* the reaction Ru(CH3C(O)CC(CH3)O)* → Ru* + CH3C(O)CC(CH3)O* on Al-terminated RuAl(100): optB88-vdW//rev-vdW-DF2 (remark: the same calculation in rev-vdW-DF2 missed its lab check) activation barrier relative to the adsorbed reactant 0.72 eV
* Si(CH3)3* → Si(CH3)2* + CH3* on Al-terminated θ-CuAl2(001): r2SCAN+rVV10//rev-vdW-DF2 (remark: the same calculation in rev-vdW-DF2 missed its lab check) activation barrier relative to the adsorbed reactant 0.98 eV
* CH3CH2CH2CH3* → CH3CH2CH2CH2* + H* on Ru(10-11): optB88-vdW//rev-vdW-DF2 (remark: the same calculation in rev-vdW-DF2 missed its lab check) activation barrier relative to the adsorbed reactant 0.62 eV, apparent activation energy relative to the gas-phase reactant -0.04 eV
* Cp ligand loss from Al(N(CH3)2)2(Cp)* to give Al(N(CH3)2)2* and adsorbed Cp on the Al/Rh-terminated (110) surface of RhAl: RPBE//rev-vdW-DF2 (remark: an earlier saddle may be higher; the top lies below the separated reactants or products) activation barrier relative to the adsorbed reactant -0.42 eV, apparent activation energy relative to the gas-phase reactant -0.72 eV
* MoO2Br2* → MoO2Br* + Br* on Mo(110) precovered with 7.1 NH/nm², 1.12 nm² cell: rev-vdW-DF2 (remark: this method missed its lab check on clean surfaces' barriers; the layer rearranges into a higher form than its reference, and a lower one may exist; the layer has a lower arrangement that the search missed; the search may have missed a lower arrangement of the layer) activation barrier relative to the adsorbed reactant 0.57 eV
* dissociation of adsorbed CH3CH into adsorbed CH3C and adsorbed H on the Ru/Si-terminated (110) surface of CsCl-type RuSi: r2SCAN+rVV10//rev-vdW-DF2 (remark: the same calculation in rev-vdW-DF2 missed its lab check) activation barrier relative to the adsorbed reactant 0.20 eV
* the reaction Mo(NH)Cl3* → MoCl3* + NH* on Mo/N-terminated β-Mo2N(001): RPBE//rev-vdW-DF2 (remark: the program warned about an electronic state; a much lower path may exist) activation barrier relative to the adsorbed reactant 1.41 eV
* reaction Al(hfac)(CH3)* → Al(CH3)* + hfac* on Cu(111), hfac: hexafluoroacetylacetonate: RPBE//rev-vdW-DF2 (remark: the top lies below the separated reactants or products) activation barrier relative to the adsorbed reactant 1.60 eV
* the reaction Rh(acac)3* → Rh(CH3C(O)CHC(CH2)O)(acac)2* + H* on Rh(111) precovered with 5.7 CO per nm², 1.57 nm² cell, acac: acetylacetonate: RPBE//rev-vdW-DF2 (remark: the reactant is unbound in this method, so this means little) activation barrier relative to the adsorbed reactant 0.42 eV
* dissociation of adsorbed PO into adsorbed O and P on Al/Ni-terminated NiAl(110): rev-vdW-DF2 (remark: this method missed its lab check) activation barrier relative to the adsorbed reactant 0.19 eV
* cleavage of cyclo[CH(SiCl3)CHCHCHCH]* to C5H5* and SiCl3* over Si-terminated RhSi(011) (MnP-type cell with b < a < c): RPBE//rev-vdW-DF2 activation barrier relative to the adsorbed reactant 1.75 eV, apparent activation energy relative to the gas-phase reactant 1.27 eV
* Cl loss from TiCl4* to form TiCl3* and Cl* on the Si-terminated (111) facet of C54-type TiSi2 already bearing 17.6 Ti adatoms per nm², 1.36 nm² cell: RPBE//rev-vdW-DF2 (remark: it may split as it lands; the program warned about an electronic state) activation barrier relative to the adsorbed reactant 0.05 eV
* reaction HCl* → Cl* + H* on Si-terminated tetragonal MoSi2(112) precovered with 3.2 CH per nm², 1.24 nm² cell: r2SCAN+rVV10//rev-vdW-DF2 (remark: the same calculation in rev-vdW-DF2 missed its lab check on clean surfaces' barriers) activation barrier relative to the adsorbed reactant 0.07 eV, reverse reaction barrier with respect to separately adsorbed products 2.38 eV, ΔΔE_TS (covered − clean, each vs. gas phase) -0.19 eV
* reaction Ir(MeCp)(chd)* → Ir(cyclo[C(CH2)CHCHCHCH])(chd)* + H* on Ir(111) precovered with 7.4 O per nm², 1.61 nm² cell, chd: 1,3-cyclohexadiene: r2SCAN+rVV10//rev-vdW-DF2 (remark: the same calculation in rev-vdW-DF2 missed its lab check on clean surfaces' barriers; an adsorbed state may be short-lived; the barrier may be too high, as the path starts above the reactants' lowest state) activation barrier relative to the adsorbed reactant 1.08 eV
* the reaction SiCl3CH3* → CH3* + SiCl3* on Si-terminated NiSi2(111): RPBE//rev-vdW-DF2 (remark: the reactant is unbound in this method, so this means little) activation barrier relative to the adsorbed reactant 1.64 eV
* the reaction SiCl2CH3* → SiClCH3* + Cl* on Si-terminated TiSi(210) (axes b < c < a): rev-vdW-DF2 (remark: this method missed its lab check) activation barrier relative to the adsorbed reactant 0.12 eV
* loss of the last ligand from Al(N(CH3)3)* to form Al* and N(CH3)3* on W(110): rev-vdW-DF2 (remark: this method missed its lab check; the barrier may be too low, as DFT didn't follow the whole path) activation barrier relative to the adsorbed reactant 1.00 eV
* reaction Zr(N(CH3)2)4* → Zr(N(CH3)2)3* + N(CH3)2* on Si-terminated ZrSi2(021) (axes c < a < b): optB88-vdW//rev-vdW-DF2 (remark: the same calculation in rev-vdW-DF2 missed its lab check) activation barrier relative to the adsorbed reactant 0.33 eV, apparent activation energy relative to the gas-phase reactant -2.02 eV
* the reaction Al(CH3CH(CH2)CH3)* → Al* + CH3CH(CH2)CH3* on Al/Co-terminated CoAl(110): RPBE//rev-vdW-DF2 activation barrier relative to the adsorbed reactant 1.74 eV
* *Ni(CO)4 → *Ni(CO)3 + *CO on NiSi(111) (Ni/Si-terminated, Si precoverage 2.6 nm⁻²), 1.16 nm² cell: RPBE//rev-vdW-DF2 (remark: only an estimate, as no saddle converged; the reactant is unbound in this method, so this means little) activation barrier relative to the adsorbed reactant 1.13 eV
* reaction Al(N(CH3)2)2(CH3)* → Al(N(CH3)2)2* + CH3* on Al-terminated Al3Ti(110): r2SCAN+rVV10//rev-vdW-DF2 (remark: the same calculation in rev-vdW-DF2 missed its lab check) activation barrier relative to the adsorbed reactant 0.73 eV, apparent activation energy relative to the gas-phase reactant -2.07 eV
* CH3N(CH3)CH2CN(CH3)CH3* → CH3N(CH2)CH2CN(CH3)CH3* + H* on Ni(111): rev-vdW-DF2 (remark: this method missed its lab check) activation barrier relative to the adsorbed reactant 0.75 eV
* TaI3_ads → TaI2_ads + I_ads on aluminum-terminated Al3Ta(110): r2SCAN+rVV10//rev-vdW-DF2 (remark: the same calculation in rev-vdW-DF2 missed its lab check) activation barrier relative to the adsorbed reactant 0.36 eV
* CH3C(O)CHCC_ads → CH2C(O)CHCC_ads + H_ads on silicon-terminated CoSi2(111): optB88-vdW//rev-vdW-DF2 (remark: the same calculation in rev-vdW-DF2 missed its lab check; the surface itself rearranges) activation barrier relative to the adsorbed reactant 1.45 eV
* *HN(CH3)2 → *N(CH3)2 + *H on the N/Ti-terminated TiN(100) facet: r2SCAN+rVV10//rev-vdW-DF2 (remark: the same calculation in rev-vdW-DF2 missed its lab check) activation barrier relative to the adsorbed reactant 1.12 eV, apparent activation energy relative to the gas-phase reactant -0.03 eV
* C–H scission step C5H5(a) → cyclo[CCHCHCHCH](a) + H(a) on the HfN(100) slab with Hf/N termination: r2SCAN+rVV10//rev-vdW-DF2 (remark: the same calculation in rev-vdW-DF2 missed its lab check; the program warned about an electronic state) activation barrier relative to the adsorbed reactant 1.48 eV
* surface reaction COH_ads → OH_ads + C_ads at the Al/Ir-terminated (110) surface of IrAl: optB88-vdW//rev-vdW-DF2 (remark: the same calculation in rev-vdW-DF2 missed its lab check) activation barrier relative to the adsorbed reactant 0.87 eV
* reaction Ta(N(CH3)2)4(NH2)* → Ta(N(CH3)2)4(NH)* + H* on N-terminated ε-TaN(10-11): optB88-vdW//rev-vdW-DF2 (remark: the same calculation in rev-vdW-DF2 missed its lab check) activation barrier relative to the adsorbed reactant 0.68 eV